## rhombohedral Ca2Ni3F15 (R3, no. 146)
r²SCAN+U results
mass density: 3.58 g cm⁻³
E_compound − E_competing phases: 42 meV/atom